First-principles data

| crystal | system | theory | remark | result |
|---|---|---|---|---|
| NiCl2* + Si* → NiCl* + SiCl* on Ni(111) | - | harmonic transition-state theory on r2SCAN+rVV10//rev-vdW-DF2 | the same calculation in rev-vdW-DF2 missed its lab check on barriers; the saddle is only one stage's, and another may be higher; a lower minimum lies just before the saddle; DFT didn't follow the whole path | log10 of the forward rate constant in s⁻¹ at 200 °C, per site at unit coverages 10.4; log10 of the forward rate constant in s⁻¹ at 300 °C, per site at unit coverages 10.8; log10 of the forward rate constant in s⁻¹ at 400 °C, per site at unit coverages 11.1 |
| Ru(CH2CHCHCH2)(CO)3(a) → Ru(CH2CHCHCH2)(CO)2(a) + CO(a) on oxygen-precovered ruthenium (0001) at 10.1 O nm⁻² | slab cell with a surface area of 1.59 nm² | harmonic transition-state theory on RPBE//rev-vdW-DF2 | a ligand is bound by another atom than usual; the barrier may be too high, as the path starts above the reactants' lowest state; the saddle has no imaginary mode on a rigid slab; may be too fast, as any rise to the separated fragments isn't counted; the reactant is unbound in this method, so this means little | lg(k_fwd/s⁻¹) at 200 °C 11.5; lg(k_fwd/s⁻¹) at 300 °C 11.8; lg(k_fwd/s⁻¹) at 400 °C 12.1 |
| the reaction NH3* + Cl* → NH2* + HCl* on Al/Cu-terminated η2-CuAl(001) (axes b < c < a) | - | harmonic transition-state theory on optB88-vdW//rev-vdW-DF2 | the same calculation in rev-vdW-DF2 missed its lab check on barriers; a lower minimum lies just before the saddle | log10 of the forward rate constant in s⁻¹ at 200 °C, per site at unit coverages -5.0; log10 of the forward rate constant in s⁻¹ at 300 °C, per site at unit coverages -1.9; log10 of the forward rate constant in s⁻¹ at 400 °C, per site at unit coverages 0.2 |
| the reaction Ir(CH2CHCHCH2)* → Ir* + CH2CHCHCH2* on Ir(100) | - | harmonic transition-state theory on optB88-vdW//rev-vdW-DF2 | the same calculation in rev-vdW-DF2 missed its lab check on barriers | lg(k_fwd/s⁻¹) at 200 °C 2.9; lg(k_fwd/s⁻¹) at 300 °C 4.6; lg(k_fwd/s⁻¹) at 400 °C 5.9; common logarithm of the rate constant of the back reaction in s⁻¹ per site, at 300 °C and unit coverages 3.9 |
| reaction Ni(CH2CHCH2)(Cp)* → Ni(CH2CHCH2)* + (Cp)* on Al/Ni-terminated NiAl(110) precovered with 5.3 CH3 per nm² | slab cell with a surface area of 0.94 nm² | harmonic transition-state theory on RPBE//rev-vdW-DF2 | the saddle has no imaginary mode on a rigid slab; a lower path may have been missed; DFT didn't follow the whole path; may be too fast, as any rise to the separated fragments isn't counted; the reactant is unbound in this method, so this means little | lg(k_fwd/s⁻¹) at 200 °C -9.0; lg(k_fwd/s⁻¹) at 300 °C -5.3; lg(k_fwd/s⁻¹) at 400 °C -2.7 |
| decomposition of HCl* to Cl* and H* on the (10-12) surface of NbSi2, Si-terminated and precovered with 5.2 Cl per nm² | slab cell with a surface area of 1.53 nm² | harmonic transition-state theory on rev-vdW-DF2 | this method missed its lab check on clean surfaces' barriers | lg(k_fwd/s⁻¹) at 200 °C 10.0; lg(k_fwd/s⁻¹) at 300 °C 10.4; lg(k_fwd/s⁻¹) at 400 °C 10.6; common logarithm of the rate constant of the back reaction in s⁻¹ per site, at 300 °C and unit coverages 2.2 |
| dissociation of adsorbed Al(C2H5)3 into adsorbed Al(C2H5)2 and C2H5 on the Al-terminated Al3Ta(110) surface precovered with 17.2 aluminum atoms per nm² | slab cell with a surface area of 1.4 nm² | harmonic transition-state theory on RPBE//rev-vdW-DF2 | the surface itself rearranges; may be too fast, as any rise to the separated fragments isn't counted; the reactant is unbound in this method, so this means little | lg(k_fwd/s⁻¹) at 200 °C 10.0; lg(k_fwd/s⁻¹) at 300 °C 10.4; lg(k_fwd/s⁻¹) at 400 °C 10.7 |
| decomposition of *CCHC to *CHC and *C on C-modified Rh(111) (C adatom coverage 4.0 nm⁻²) | slab cell with a surface area of 1.01 nm² | harmonic transition-state theory on r2SCAN+rVV10//rev-vdW-DF2 | the same calculation in rev-vdW-DF2 missed its lab check on clean surfaces' barriers; the layer rearranges into a higher form than its reference, and a lower one may exist; the slab's lower magnetic state isn't used | lg(k_fwd/s⁻¹) at 200 °C -1.3; lg(k_fwd/s⁻¹) at 300 °C 1.3; lg(k_fwd/s⁻¹) at 400 °C 3.2; common logarithm of the rate constant of the back reaction in s⁻¹ per site, at 300 °C and unit coverages 4.4 |
| formation of HfBr3* and HBr* from HfBr4* and H* on the silicon-terminated HfSi(210) surface (indexed with b < c < a) | - | harmonic transition-state theory on RPBE//rev-vdW-DF2 | the saddle is only one stage's, and another may be higher; DFT didn't follow the whole path | log10 of the forward rate constant in s⁻¹ at 200 °C, per site at unit coverages -6.7; log10 of the forward rate constant in s⁻¹ at 300 °C, per site at unit coverages -3.1; log10 of the forward rate constant in s⁻¹ at 400 °C, per site at unit coverages -0.6; common logarithm of the rate constant of the back reaction in s⁻¹ per site, at 300 °C and unit coverages 6.4 |
| the reaction AlH3(N(CH3)3)* → AlH3* + N(CH3)3* on Al-terminated RuAl(100) precovered with 13.0 F per nm² | 1.07 nm² cell | harmonic transition-state theory on optB88-vdW//rev-vdW-DF2 | the same calculation in rev-vdW-DF2 missed its lab check on clean surfaces' barriers; the layer rearranges into a higher form than its reference, and a lower one may exist; an adsorbed state may be short-lived; the surface itself rearranges; only an estimate, as no saddle converged; may be too fast, as any rise to the separated fragments isn't counted | lg(k_fwd/s⁻¹) at 200 °C -1.5; lg(k_fwd/s⁻¹) at 300 °C 1.1; lg(k_fwd/s⁻¹) at 400 °C 2.9 |
| dissociation of adsorbed CH3CH2I into adsorbed CH3CHI and H on Co(0001) | - | harmonic transition-state theory on r2SCAN+rVV10//rev-vdW-DF2 | the same calculation in rev-vdW-DF2 missed its lab check on barriers; the path may rise further; only an estimate, as no saddle converged; a reactant or product has no intact minimum; further bonds break past the saddle | lg(k_fwd/s⁻¹) at 200 °C 11.7; lg(k_fwd/s⁻¹) at 300 °C 11.8; lg(k_fwd/s⁻¹) at 400 °C 11.8; log10 of the probability of reaction per surface impingement from the gas at 300 °C 0.0 |
| elementary step cyclo[CCCH2CHCCHCH2CH]* → cyclo[CCCHCH2CHCCHCH]* + H* on the Pt(111) surface | - | harmonic transition-state theory on rev-vdW-DF2 | this method missed its lab check on barriers | lg(k_fwd/s⁻¹) at 200 °C 3.8; lg(k_fwd/s⁻¹) at 300 °C 5.5; lg(k_fwd/s⁻¹) at 400 °C 6.7; common logarithm of the rate constant of the back reaction in s⁻¹ per site, at 300 °C and unit coverages 4.7 |
| ZrF2* → ZrF* + F* step on Al-terminated D0₂₃-ZrAl3(110) | - | harmonic transition-state theory on RPBE//rev-vdW-DF2 | the saddle has no imaginary mode on a rigid slab | lg(k_fwd/s⁻¹) at 200 °C 4.3; lg(k_fwd/s⁻¹) at 300 °C 5.8; lg(k_fwd/s⁻¹) at 400 °C 6.9; common logarithm of the rate constant of the back reaction in s⁻¹ per site, at 300 °C and unit coverages 6.8 |
| elementary step SiClN(CH3)2* → SiN(CH3)2* + Cl* at the Co/Si-terminated (110) surface of CoSi2 | - | harmonic transition-state theory on rev-vdW-DF2 | this method missed its lab check on barriers | lg(k_fwd/s⁻¹) at 200 °C 10.1; lg(k_fwd/s⁻¹) at 300 °C 10.8; lg(k_fwd/s⁻¹) at 400 °C 11.3; common logarithm of the rate constant of the back reaction in s⁻¹ per site, at 300 °C and unit coverages 6.5 |
| reaction Al(dmap)I* → Al(dmap)* + I* on Al-terminated Ni2Al3(10-11) | dmap: 1-dimethylamino-2-propoxide | harmonic transition-state theory on rev-vdW-DF2 | this method missed its lab check on barriers | lg(k_fwd/s⁻¹) at 200 °C 9.9; lg(k_fwd/s⁻¹) at 300 °C 10.4; lg(k_fwd/s⁻¹) at 400 °C 10.7; common logarithm of the rate constant of the back reaction in s⁻¹ per site, at 300 °C and unit coverages 9.3 |
| the reaction W(CH3)* → W* + CH3* on Si-terminated tetragonal WSi2(112) precovered with 14.5 Si per nm² | 1.24 nm² cell | harmonic transition-state theory on RPBE//rev-vdW-DF2 | the surface itself rearranges; the search may have missed a lower arrangement of the layer | lg(k_fwd/s⁻¹) at 200 °C 3.2; lg(k_fwd/s⁻¹) at 300 °C 4.8; lg(k_fwd/s⁻¹) at 400 °C 5.9 |
| the reaction RhCl(CO)2* → Rh(CO)2* + Cl* on Si-terminated MnP-type RhSi(011) (axes b < a < c) precovered with 7.6 I per nm² | 1.58 nm² cell | harmonic transition-state theory on rev-vdW-DF2 | this method missed its lab check on clean surfaces' barriers; the saddle is mainly another motion than the bond's breaking; may be too fast, as any rise to the separated fragments isn't counted | lg(k_fwd/s⁻¹) at 200 °C 0.4; lg(k_fwd/s⁻¹) at 300 °C 2.3; lg(k_fwd/s⁻¹) at 400 °C 3.7 |
| Langmuir–Hinshelwood step MoOCl3* + B* → MoOCl2* + BCl* on the (110) surface of Mo precovered with 23.2 B per nm² | slab cell with a surface area of 1.12 nm² | harmonic transition-state theory on RPBE//rev-vdW-DF2 | may be too fast, as any rise to the separated fragments isn't counted | log10 of the forward rate constant in s⁻¹ at 200 °C, per site at unit coverages 4.1; log10 of the forward rate constant in s⁻¹ at 300 °C, per site at unit coverages 5.7; log10 of the forward rate constant in s⁻¹ at 400 °C, per site at unit coverages 6.9 |
| the reaction cod* → cyclo[CCH2CH2CHCHCH2CH2CH]* + H* on Al/Cu-terminated θ-CuAl2(101) | cod: 1,5-cyclooctadiene | harmonic transition-state theory on optB88-vdW//rev-vdW-DF2 | the same calculation in rev-vdW-DF2 missed its lab check on barriers | lg(k_fwd/s⁻¹) at 200 °C 1.2; lg(k_fwd/s⁻¹) at 300 °C 3.0; lg(k_fwd/s⁻¹) at 400 °C 4.3; common logarithm of the rate constant of the back reaction in s⁻¹ per site, at 300 °C and unit coverages 2.4; log10 of the probability of reaction per surface impingement from the gas at 300 °C -7.0 |
| the reaction SiClI2* → SiClI* + I* on Si-terminated C49-TiSi2(021) (axes a < c < b) | - | harmonic transition-state theory on optB88-vdW//rev-vdW-DF2 | the same calculation in rev-vdW-DF2 missed its lab check on barriers; the surface itself rearranges; an adsorbate has partly split; further bonds break past the saddle | lg(k_fwd/s⁻¹) at 200 °C 11.6; lg(k_fwd/s⁻¹) at 300 °C 11.7; lg(k_fwd/s⁻¹) at 400 °C 11.8 |
| MoO2Cl2* → MoOCl2* + O* on Mo-precovered, Si-terminated Mo3Si(110) (17.7 Mo/nm²) | slab cell with a surface area of 1.35 nm² | harmonic transition-state theory on RPBE//rev-vdW-DF2 | an adsorbed state may be short-lived; it may split as it lands; the barrier may be far too high, as the path may not begin at the reactant's lowest pose; may be too fast, as any rise to the separated fragments isn't counted | lg(k_fwd/s⁻¹) at 200 °C 5.7; lg(k_fwd/s⁻¹) at 300 °C 6.9; lg(k_fwd/s⁻¹) at 400 °C 7.8 |
| reaction MoH2Cp2* → MoH2(Cp)* + (Cp)* on Si-terminated tetragonal MoSi2(112) precovered with 7.3 H per nm² | slab cell with a surface area of 1.65 nm² | harmonic transition-state theory on r2SCAN+rVV10//rev-vdW-DF2 | the same calculation in rev-vdW-DF2 missed its lab check on clean surfaces' barriers; the surface itself rearranges; the layer rearranges into a higher form than its reference, and a lower one may exist; DFT didn't follow the whole path; may be too fast, as any rise to the separated fragments isn't counted | lg(k_fwd/s⁻¹) at 200 °C -11.3; lg(k_fwd/s⁻¹) at 300 °C -7.2; lg(k_fwd/s⁻¹) at 400 °C -4.3; log10(s_r) at 300 °C, with s_r the reactive sticking coefficient without blocking by the layer -11.3 |
| dissociation of adsorbed Ni(CH2CHCH2)2 into adsorbed Ni(CH2CHCH2) and CH2CHCH2 on the Si-terminated NiSi2(111) surface precovered with 15.6 silicon atoms per nm² | slab cell with a surface area of 1.15 nm² | harmonic transition-state theory on rev-vdW-DF2 | this method missed its lab check on clean surfaces' barriers; may be too fast, as any rise to the separated fragments isn't counted | lg(k_fwd/s⁻¹) at 200 °C 11.8; lg(k_fwd/s⁻¹) at 300 °C 12.0; lg(k_fwd/s⁻¹) at 400 °C 12.2; log10 of the probability of reaction per surface impingement from the gas at 300 °C 0.0 |
| SiFN(CH3)2* scission to SiN(CH3)2* + F* on Si-terminated ZrSi2 (021) (axis convention c < a < b) | - | harmonic transition-state theory on RPBE//rev-vdW-DF2 | the barrier may be too low, as DFT didn't follow the whole path | lg(k_fwd/s⁻¹) at 200 °C 8.5; lg(k_fwd/s⁻¹) at 300 °C 9.3; lg(k_fwd/s⁻¹) at 400 °C 9.9; common logarithm of the rate constant of the back reaction in s⁻¹ per site, at 300 °C and unit coverages 5.0 |
| bond scission of adsorbed Mo(PF3)4 that gives Mo(PF3)3* and PF3* on the Si-terminated (110) surface of Mo5Si3 | - | harmonic transition-state theory on rev-vdW-DF2 | this method missed its lab check on barriers; no saddle was found on the path | lg(k_fwd/s⁻¹) at 200 °C 4.0; lg(k_fwd/s⁻¹) at 300 °C 5.5; lg(k_fwd/s⁻¹) at 400 °C 6.6; common logarithm of the rate constant of the back reaction in s⁻¹ per site, at 300 °C and unit coverages -3.6 |
| reaction Ni(CH2CHCH)(Cp)* → Ni(Cp)* + CH2CHCH* on Ni/Si-terminated NiSi(010) (axes b < a < c) | - | harmonic transition-state theory on r2SCAN+rVV10//rev-vdW-DF2 | the same calculation in rev-vdW-DF2 missed its lab check on barriers; an adsorbate's ring lies on the surface, and has nearly left its metal | lg(k_fwd/s⁻¹) at 200 °C 5.8; lg(k_fwd/s⁻¹) at 300 °C 7.1; lg(k_fwd/s⁻¹) at 400 °C 8.0 |
| the reaction HCHO* → CH2* + O* on Hf/N-terminated HfN(100) | - | harmonic transition-state theory on rev-vdW-DF2 | this method missed its lab check on barriers | lg(k_fwd/s⁻¹) at 200 °C 3.1; lg(k_fwd/s⁻¹) at 300 °C 4.9; lg(k_fwd/s⁻¹) at 400 °C 6.2; common logarithm of the rate constant of the back reaction in s⁻¹ per site, at 300 °C and unit coverages 3.6; log10 of the probability of reaction per surface impingement from the gas at 300 °C 0.0 |
| reaction TaCp2* → Ta(cyclo[CCHCHCHCH])(Cp)* + H* on N-terminated ε-TaN(10-11) | - | harmonic transition-state theory on optB88-vdW//rev-vdW-DF2 | the same calculation in rev-vdW-DF2 missed its lab check on barriers; the barrier may be too low, as DFT didn't follow the whole path; the barrier may be far too high, as the path may not begin at the reactant's lowest pose | lg(k_fwd/s⁻¹) at 200 °C 9.9; lg(k_fwd/s⁻¹) at 300 °C 10.7; lg(k_fwd/s⁻¹) at 400 °C 11.2 |
| the reaction Zn(C2H5)* + WOF4* → Zn(C2H5)F* + WOF3* on W(110) | - | harmonic transition-state theory on optB88-vdW//rev-vdW-DF2 | the same calculation in rev-vdW-DF2 missed its lab check on barriers; a lower path, on which other bonds change too, may exist; only an estimate, as no saddle converged | log10 of the forward rate constant in s⁻¹ at 200 °C, per site at unit coverages 1.0; log10 of the forward rate constant in s⁻¹ at 300 °C, per site at unit coverages 3.1; log10 of the forward rate constant in s⁻¹ at 400 °C, per site at unit coverages 4.6 |
| reaction AlH3(N(CH3)3)* → AlH2(N(CH3)3)* + H* on Al/Rh-terminated RhAl(110) precovered with 15.8 Al per nm² | slab cell with a surface area of 1.01 nm² | harmonic transition-state theory on RPBE//rev-vdW-DF2 | the surface itself rearranges; an adsorbed state may be short-lived; the barrier may be too high, as the path starts above the reactants' lowest state; may be too fast, as any rise to the separated fragments isn't counted | lg(k_fwd/s⁻¹) at 200 °C 7.1; lg(k_fwd/s⁻¹) at 300 °C 8.1; lg(k_fwd/s⁻¹) at 400 °C 8.7 |
| the reaction Al(EtCp)Cl* → Al(EtCp)* + Cl* on Al/Co-terminated CoAl(110) | - | harmonic transition-state theory on optB88-vdW//rev-vdW-DF2 | the same calculation in rev-vdW-DF2 missed its lab check on barriers; an adsorbate's ring lies on the surface, and has nearly left its metal; the barrier may be too low, as DFT didn't follow the whole path | lg(k_fwd/s⁻¹) at 200 °C 2.6; lg(k_fwd/s⁻¹) at 300 °C 4.3; lg(k_fwd/s⁻¹) at 400 °C 5.5 |
| the reaction SiCH3* → CH3* + Si* on Sc/Si-terminated ScSi(010) (axes c < a < b) | - | harmonic transition-state theory on optB88-vdW//rev-vdW-DF2 | the same calculation in rev-vdW-DF2 missed its lab check on barriers | lg(k_fwd/s⁻¹) at 200 °C 8.7; lg(k_fwd/s⁻¹) at 300 °C 9.7; lg(k_fwd/s⁻¹) at 400 °C 10.3; common logarithm of the rate constant of the back reaction in s⁻¹ per site, at 300 °C and unit coverages 5.5 |